r2SCAN+SOC run on In2LuAlSe2S4 [P1] finished: energy of mixing from In2LuAlS6 and In2LuAlSe6 in the R3 structure = 8.779 meV/atom